Computed values

α-aluminum oxide (R-3c), Ru_i center, charge +3, spin 1/2, about C1 symmetry, nucleus: Al with 6 O at 1.85 to 1.92 Å and 1 Ru at 2.26 Å, part of the defect, 2.26 Å from the atom with the most spin
functional: r²SCAN on HSE06 geometries
remark: the isotropic part lacks core polarization
a_iso(²⁷Al): -9.35 MHz
²⁷Al anisotropic hyperfine constant b (A∥ = a + 2b): 0.75 MHz

wurtzite aluminum nitride (P6_3mc), V_N–Li_Al pair, charge +2, spin 1/2, about Cs symmetry, nucleus: Al with 4 N at 1.89 to 1.90 Å, 2.87 Å from the atom with the most spin
functional: PBEsol on HSE06 geometries
remark: the isotropic part lacks core polarization
a_iso(²⁷Al): 6.12 MHz
²⁷Al anisotropic hyperfine constant b (A∥ = a + 2b): 0.41 MHz